unsupported (110) nanosheet comprising 6 cationic layers of t-ZrO2 (P42/nmc), indices based on a 3.6 × 3.6 × 5.2 Å unit cell, +1.5% in-plane biaxial strain, no adsorbates, symmetry imposed by LDA on r2SCAN+rVV10 geometries (remark: not checked against measurements; keeps its phase only while its symmetry is held) => specific surface energy (mean of both faces, relative to the equally strained crystal) 2.22 J/m^2, total energy referenced to the zero-strain bulk monoclinic phase (space group P21/c) 735.3 meV per cation, magnitude of the vacuum-level offset between the two faces 0.00 eV
gas-phase dissociation RhCp(chd) → RhCp + chd, chd: 1,3-cyclohexadiene by r2SCAN-D4//ωB97X-D3(BJ) (remark: not checked against measurements) => bond dissociation energy at 0 K 3.59 eV
Cl/β-Mo2N(001) (atomic adlayer, Mo/N-terminated substrate), surface cell area 1.08 nm² by optB88-vdW//rev-vdW-DF2 (remark: not checked against measurements) => mean formation energy per adsorbate at 10.2 per nm², against Cl2(g) -2.23 eV, mean formation energy per adsorbate at 11.1 per nm², against Cl2(g) -2.12 eV
intermediate minimum along the reaction coordinate for Si–O scission by HCl in the water-solvated SiO2 model cluster Si(OH)2F-OSi(OH)3, 3 further explicit waters, etchant at 1 mol/L, its parts already together, associative path; at this point: adduct by B3LYP-D4/C-PCM => length of the Si–O bond to the leaving group 1.839 angstrom, new Si–Cl bond length 2.277 angstrom, angle between the newly bound group and the leaving group at the reaction center 179 deg
α-cristobalite SiO2(101) with 4.9 single silanols per nm², etch step (*O)3SiF + NH3(g) → (*O)2SiF(NH2) + *OH (NH3 breaking the Si-O back bond), 1.63 nm² cell by rev-vdW-DF2//r2SCAN+rVV10 (remark: r2SCAN+rVV10 missed its lab check on barriers; a higher saddle may lie on the way) => activation barrier relative to the adsorbed reactants 1.69 eV, TS energy relative to isolated reactants 0.90 eV, activation energy of the reverse reaction 0.63 eV
bare WC(0001), ending in W, aniline adsorbed, 0.88 nm² supercell by transition-state theory on optB88-vdW//r2SCAN+rVV10 (remark: not checked against measurements) => activation energy for molecular desorption from the Arrhenius equation at 250 °C 2.91 eV, log10 of the molecular desorption rate constant in s⁻¹ at 150 °C -15.3, log10 of the molecular desorption rate constant in s⁻¹ at 250 °C -8.6, log10 of the molecular desorption rate constant in s⁻¹ at 350 °C -4.2, log10 of the molecular desorption rate constant in s⁻¹ at 450 °C -0.9
the aqueous cleavage of the Si-Si bond of Si(SiH3)(SnH3)(OH)-SiH3 (a cluster model of SiGeSn) by F⁻, 3 further explicit waters, etchant at 1 mol/L, an alternative to the lowest path found, associative path by PBE0-D3(BJ)/SMD//B3LYP-D4 (remark: this method missed its lab check) => Gibbs free energy of activation ΔG‡ at 25 °C for the greatest climb from the reactants or any previously reached minimum 81.0 kJ mol⁻¹
monoclinic (P21/c) Hf0.5Zr0.5O2 with N on 9.38% of the anion sites and compensating vacancies on 4.69% of the O sites, stress-free, one quasi-random Hf16Zr16O55N6 cell by r2SCAN+rVV10 (remark: not checked against measurements) => tr(ε∞)/3 4.95
gas-phase dissociation CF3CF=CHF⁺ → CHF=CF + CF3⁺, parent molecule: (Z)-1,2,3,3,3-pentafluoropropene by ωB97M-V//ωB97X-D3(BJ) (remark: not checked against measurements) => energy of dissociation at 0 K 3.27 eV
gaseous RuF3Cl, name: chlorotrifluororuthenium by ωB97M-V//ωB97X-D3(BJ) (remark: a ground state's spin is unsure; spin-contaminated) => Cl 3p contribution to the hole orbital after ionisation without geometry relaxation 72 %, Ru 4d contribution to the hole orbital after ionisation without geometry relaxation 20 %, F 2p contribution to the hole orbital after ionisation without geometry relaxation 7 %, √⟨r²⟩ of the orbital emptied upon vertical ionization 1.6 angstrom
model structure 3 for the SiO2-on-Si(001) system, Si atom (bonded to 3 O at 1.63 to 1.65 Å and 1 Si at 2.39 Å; 1.8 Å from the defect's centre; 0.1 Å into the amorphous SiO2 from the interface) at a Si vacancy (charge 0; 0.6 Å into the Si from the interface) in a stack by PBEsol ΔSCF on HSE06 geometries (remark: atoms' shifts narrowly missed their lab check; one small model of the interface; includes a wider rearrangement of the stack; atoms move off their sites; the frozen core made Si's shifts 12% too large in test molecules) => defect-induced shift in the Si 2p binding energy of the same atom 2.85 eV, initial-state Si 2p binding energy shift relative to the same atom in the defect-free structure 1.82 eV, ΔEB^final(Si 2p), screening term only, vs. the same atom without the defect 1.03 eV
zinc blende Al0.83Sc0.17N with Ga on 33.3% of the cation sites, stress-free, one quasi-random Al24Ga16Sc8N48 cell by r2SCAN+rVV10 => ECN(Ga) 4.0, mean bond length around Ga 1.954 angstrom, ECN(Sc) 4.0, mean bond length around Sc 2.062 angstrom, ECN(Al) 4.0, mean bond length around Al 1.901 angstrom
Ge dangling bond (backed by two O and one Ge) with added H near the interface of GeO2 on Ge(001) (model 2), d_int = 1.2 Å (in a-GeO2, from interface #1) by DFT-HSE06 (remark: one site in one model; a lower structure may be missing; not checked against measurements) => energy of passivation with H2 molecules as the source or sink of atoms (EF midway between the Ge VBM and CBM, negative if exothermic) -0.68 eV
gaseous AsOBr⁻, doublet, anion of: bromooxoarsenic by ωB97X-D3(BJ) => As–O interatomic distance 1.650 angstrom, As–Br interatomic distance 2.542 angstrom, bond angle ∠(Br–As–O) 106 deg
polar orthorhombic (Pca21) HfO2 with Si on 6.25% of the cation sites, biaxially strained (-1%) (111) film, single Hf30Si2O64 SQS, coherent polarization reversal through the tetragonal structure by r2SCAN+rVV10 (remark: the tetragonal structure is distorted) => mean distance moved by the anions relative to the cations 0.428 angstrom, effective charge per anion over the polarization reversal path -1.92 e
amorphous indium gallium oxide with an atomic In:Ga ratio of 1:1, Ga atom (bonded to 4 O at 1.78 to 1.93 Å), defect-free, melt-quenched sample 3 by LAK on r2SCAN geometries (remark: such values missed their lab check; a learned potential made the glass; the sign means little, as η is near 1) => C_Q (e²qQ/h) of ⁷¹Ga -21.8 MHz
one additional Cl atom incorporated in an amorphous WN matrix, ensemble average over cells, no zero-point contribution by PBEsol on rescaled r2SCAN geometries (remark: not checked against measurements; a most stable site has a host atom moved to another place, and a lower one may have been missed; the glass itself settled at a site, which makes this unsure; a learned potential made the glass) => absorption energy per atom at the most stable site relative to Cl2 gas -0.06 eV
transfer of one chlorine atom from SiH2Cl2* to the surface, leaving SiH2Cl*, on Co/Si-terminated CoSi(100) at an initial coverage of 20.5 Co* per nm², surface cell area 1.17 nm² by r2SCAN+rVV10//rev-vdW-DF2 (remark: the same calculation in rev-vdW-DF2 missed its lab check on clean surfaces' barriers; the energy of spin polarization is rev-vdW-DF2's; it may split as it lands; the saddle is mainly another motion than the bond's breaking; the slab's lower magnetic state isn't used; further bonds break past the saddle) => transition-state energy relative to the adsorbed reactant 0.16 eV
SiCl2I2* → SiCl2I* + I* on the Si-terminated C54-TiSi2(111) surface by optB88-vdW//rev-vdW-DF2 (remark: not checked against measurements) => energy of reaction with all species adsorbed separately -1.12 eV
gaseous Ni(CO)2(PH3), name: dicarbonyl(phosphine)nickel by ωB97M-V without VV10//ωB97X-D3(BJ) (remark: not checked against measurements) => static isotropic electronic polarizability α_iso 13.2 Å3
gaseous P(NH2)2⁻, singlet, anion of: diamidophosphorus by ωB97X-D3(BJ) => distance from central P to ligand N 1.784 angstrom, angle between two P–N bonds 104 deg
gaseous VO(OH)2⁺, cation of: dihydroxooxovanadium by ωB97M-V//ωB97X-D3(BJ) => spin multiplicity of the ground state 1
gas-phase reaction BiH2(NiPr2) → BiH2(NHiPr) + propene by CCSD(T)//PBE0-D3(BJ) (remark: not checked against measurements) => ΔH_298K for the reaction 61.3 kJ mol⁻¹
cubic diamond (C), substitutional Y (Y_C) by DFT-HSE06 (remark: not converged with the cell's size; not checked against measurements) => zero-phonon line energy E_ZPL for capture of an electron by the defect with charge 0 2.94 eV, Franck–Condon shift for electron capture at charge 0 0.35 eV, mean phonon energy ħω for electron capture at q = 0 71 meV, lower bound to the Huang-Rhys S factor for electron capture at a centre in charge state 0 5.0, classical barrier height Eb for radiationless electron capture at defect charge 0 4.72 eV, peak photon energy emitted if electron capture by the 0 charge state is radiative 2.58 eV
W(CO)6 adsorbed on bare CoSi2(111), ending in a Si-Co-Si trilayer, coverage 0.91 per nm², intact by rev-vdW-DF2 (remark: not checked against measurements; partly dissociated, with a bond stretched by over 18%; at best metastable, as a reacted form is lower in r2SCAN+rVV10) => binding energy to the surface (negative if bound) -0.50 eV
ceria (CeO2) [Fm-3m], interstitial Cu by DFT-HSE06 (remark: a lower state may be missing; a further charge may be stable; this method missed its lab check) => highest thermodynamically stable charge state 3 e, minimum stable charge state 0.00 e
polar orthorhombic (Pca21) ZrO2 with Ga on 6.25% of the cation sites and compensating vacancies on 1.56% of the O sites, (001) film at +1% biaxial strain, one quasi-random Zr30Ga2O63 cell by DFT (LDA) (remark: not checked against measurements) => mean static relative permittivity at constant strain 28.8, low-frequency dielectric constant along the growth direction at constant strain 35.5, tr(ε∞)/3 5.42, ε11^S (static, a = long axis) 21.8, constant-strain static dielectric constant, b-axis component 29.1, static relative permittivity εr along the polar c-axis at constant strain 35.5
tetragonal Ti2N [No. 136], F hopping between interstitial positions, slowest axis, ∥ (001) plane by RPBE + harmonic transition-state theory on rescaled r2SCAN geometries and vibrations (remark: not checked against measurements) => log10 diffusivity (m²/s, T = 100 °C) -35.7, log10 diffusivity (m²/s, T = 400 °C) -23.1, log10 diffusivity (m²/s, T = 800 °C) -17.2, activation energy for diffusion from the Arrhenius slope at 400 °C 2.10 eV, log10 of the diffusion pre-exponential factor D0 (m²/s) at 400 °C -7.4
a-Si3N4 with 4.3 NH2/nm² and 4.3 NH/nm², etch step (*N)2SiF2 + HF(g) + H2O(g) → (*N)SiF3 + *NH + H2O(g) (HF breaking the Si-N back bond, with H2O as the proton's relay; once the site has reacted with 1 HF), at the silicon atom that originally has 1.59 and 1.61 Å Si-F bonds and 1.73 and 1.75 Å Si-N bonds, losing the 1.73 Å bond, 1.16 nm² per cell by HSE06-D3(BJ)//r2SCAN+rVV10 (remark: one patch of a glass that a learned potential made; one site of one small amorphous model; the surface is metastable, as it has a lower form) => calculated electronic gap of the starting thin slab model, counting surface states 4.71 eV, highest occupied level of the slab relative to the vacuum level before reaction -5.53 eV, LUMO level of the slab before the etch step (E_vac = 0) -0.82 eV, calculated band gap of the thin slab at the transition state, including surface states 4.96 eV
SiC [P63mc], 4H polytype, in shear on (10-10) along [0001], other stresses relaxed by RPBE (remark: not checked against measurements; the crystal gives way abruptly) => engineering shear strain γm corresponding to the stress maximum 29.8 %
one chromium atom on free-standing monolayer 1H-MoSe2 with a vacancy of one molybdenum and all its six selenium neighbours by RPBE on r2SCAN+rVV10 geometries (remark: not checked against measurements; the empty opening is metastable; a trap on the path costs more to leave; assumes that the spin changes freely; leaving the opening costs more) => through-plane migration barrier across the sheet from the landing site 0.04 eV
amorphous InGaZnO4 of low density (5.53 g/cm³), In atom (bonded to 6 O; 3.84 Å from the defect) at an O vacancy (charge 0; the missing O was bonded to 2 Ga and 3 Zn; nearest metals Zn at 1.7 Å, Ga at 1.7 Å, Ga at 2.3 Å, Zn at 2.4 Å and Zn at 2.5 Å) by LAK on r2SCAN geometries (remark: such values missed their lab check, which had only other elements; a learned potential made the glass) => ¹¹⁵In nuclear quadrupole coupling constant (C_Q) -131 MHz